Mg₂STe (I-42d, No. 122), neutral interstitial S (Sᵢ), 32-atom supercell, referenced to the pure elements by PET-MAD-S 1.6+D3(BJ) (machine-learned potential) -> defect formation energy 0.71 eV
Rb₂MgZnF₆ (P4/mmm, No. 123), neutral interstitial Mg (Mgᵢ), 30-atom supercell by HSE12s -> calculated widest gap near the Fermi level 4.968 eV, calculated gap between filled and empty levels 4.968 eV